{"formula": "(11-20) MoP4TaW2 surface", "sg": "P-6m2, hexagonal", "case": "film 6.5 angstroms in thickness", "xc": "PBEsol", "work function [eV]": 4.6}
{"formula": "O4SnSr2", "sg": "P4_2/ncm, tetragonal", "case": "rhenium-for-tin substitution, substitution level 1/4", "xc": "HSE06", "substitution energy [eV]": 0.9}
{"formula": "(110) Au5In4Ni surface", "sg": "C2/m, monoclinic", "case": "film 11.8 angstroms in thickness", "xc": "SG4", "work function [eV]": 4.2}
{"formula": "Cd5STe4", "sg": "I-4m2, tetragonal", "case": "neutral vacancy on the tellurium sublattice (site 2 of 2), 30-atom simulation cell", "xc": "HSE06", "calculated widest gap near the Fermi level [eV]": 1.556, "calculated gap between filled and empty levels [eV]": 1.556}
{"formula": "(010) KNaPdS2 surface", "sg": "Cmc2_1, orthorhombic", "case": "film 22.0 angstroms in thickness", "xc": "HSE06", "ionization potential [eV]": 4.3}
{"formula": "Ir4SbAs3S4", "sg": "R3", "xc": "PET-OMat-S (machine-learned potential)", "volume [Å³ per atom]": 17}
{"formula": "BCo3FeY", "sg": "P6/mmm, hexagonal", "case": "aluminum-for-boron substitution, substitution level 1/6", "xc": "optB88-vdW", "remark": "doubtful: it includes the strain energy of another functional's geometry", "substitution energy [eV]": 1.4}
{"formula": "Si2TiW", "sg": "Pmn2_1, orthorhombic", "xc": "r2SCAN", "volume [Å³ per atom]": 14}
{"formula": "(010) Ag3AuS2 surface", "sg": "Ibam, orthorhombic", "case": "film 12.7 angstroms in thickness", "xc": "MS1", "electron affinity [eV]": 3.4}
{"formula": "B2 AlIr", "case": "palladium-for-aluminum substitution, substitution level 1/16", "xc": "SG4", "density of states within about 0.4 eV of the Fermi level [states/eV per atom]": 0.234}
{"formula": "Ga2Ge2La", "sg": "P-3m1, trigonal", "xc": "PET-OMat-S (machine-learned potential)", "lowest optical phonon at the zone centre (negative if imaginary) [cm⁻¹]": 69.39}
{"formula": "CaPt2", "sg": "P6_3/mmc, hexagonal", "xc": "r2SCAN", "energy of formation [eV per atom]": -1.0}
{"formula": "IrCo2Ni", "sg": "P4/mmm", "xc": "PET-OMat-S (machine-learned potential)", "shear modulus (Hill average) [GPa]": 104.8, "Young's modulus (Hill average) [GPa]": 261.3, "elastic constant C11 [GPa]": 260.7, "elastic constant C12 [GPa]": 130.9, "elastic constant C13 [GPa]": 128.0, "elastic constant C33 [GPa]": 250.7}
{"formula": "Ag4BaCa3F4Se2Te2", "sg": "I4mm, tetragonal", "xc": "optB88-vdW", "remark": "doubtful: it includes the strain energy of another functional's geometry", "energy of formation [eV per atom]": -2.2}
{"formula": "FeH3Na", "sg": "P6_3/mmc, hexagonal", "case": "lithium-for-iron substitution, substitution level 1/6", "xc": "LDA", "remark": "doubtful: it includes the strain energy of another functional's geometry", "substitution energy [eV]": -1.4}
{"formula": "(010) Al4AsGaP4 surface", "sg": "Cm, monoclinic", "case": "film 3.9 angstroms in thickness", "xc": "LAK", "electron affinity [eV]": 3.5}
{"formula": "Al27Ir8Ta", "sg": "Cm, monoclinic", "case": "pair in the close arrangement", "xc": "HSE06", "remark": "doubtful: it includes the strain energy of another functional's geometry", "interaction energy of the pair (negative for attraction) [eV]": 0.044}
{"formula": "(100) C3Ti2V surface", "sg": "I4/mmm, tetragonal", "case": "film 4.5 angstroms in thickness", "xc": "HSE06", "work function [eV]": 4.1}
{"formula": "(110) Ni3Se4Te2 surface", "sg": "C2/m, monoclinic", "case": "film 3.6 angstroms in thickness", "xc": "r2SCAN+rVV10", "remark": "doubtful: it includes the strain energy of another functional's geometry", "surface energy [J/m²]": 0.7}
{"formula": "Mo2Ti3", "sg": "R-3m, rhombohedral", "xc": "MACE-MPA-0 (machine-learned potential)", "volume [Å³ per atom]": 16}
{"formula": "Ag3SSe3V", "sg": "R3m, rhombohedral", "xc": "M08-SO", "calculated widest gap near the Fermi level [eV]": 4.201, "calculated gap between filled and empty levels [eV]": 4.201}
{"formula": "Ge4SSe3", "case": "isolated sheet", "xc": "HLE17", "electron affinity [eV]": 4.1}
{"formula": "CaPdGa2Ge", "sg": "I4mm", "case": "(100) surface, 6.2 Å film", "xc": "vdW-DF3-opt1", "surface energy [J/m²]": 1.1}
{"formula": "ilmenite CdO3Sn", "sg": "R-3, rhombohedral", "xc": "PBEsol", "shear modulus (Hill average) [GPa]": 45.44, "Young's modulus (Hill average) [GPa]": 123.4, "elastic constant C11 [GPa]": 259.7, "elastic constant C12 [GPa]": 138.2, "elastic constant C13 [GPa]": 95.35, "elastic constant C33 [GPa]": 171.7}
{"formula": "BaAl2O4", "sg": "P6322", "case": "Fe substituting for Al, 25% Fe", "xc": "LDA", "net spin moment of the cell [μB]": 5, "largest spin moment on one atom [μB]": 3.770}
{"formula": "(11-20) Co2Ga4IrNi surface", "sg": "R-3m, rhombohedral", "case": "film 10.3 angstroms in thickness", "xc": "r2SCAN", "net moment [μB per atom]": 0.3}
{"formula": "In6PSb5", "sg": "C2", "case": "(100) surface, 20.4 Å film", "xc": "r2SCAN", "electron affinity [eV]": 4.2}
{"formula": "Pb4S7SeTa4", "sg": "Cm, monoclinic", "xc": "r2SCAN", "volume [Å³ per atom]": 22}
{"formula": "Cs4IrO3S", "sg": "Cm, monoclinic", "xc": "HSE06", "calculated band gap [eV]": 1.6}
{"formula": "AsCu2O4", "sg": "I4_1/amd, tetragonal", "case": "silicon-for-arsenic substitution, substitution level 1/4", "xc": "r2SCAN", "substitution energy [eV]": -4.8}
{"formula": "AsBa4N2PZn2", "sg": "Pm, monoclinic", "xc": "PBEsol", "volume [Å³ per atom]": 25}
{"formula": "(110) Ge2In4Sr3 surface", "sg": "C2/m, monoclinic", "case": "film 4.3 angstroms in thickness", "xc": "PBEsol", "density of states within about 0.2 eV of the Fermi level [states/eV per atom]": 0.626}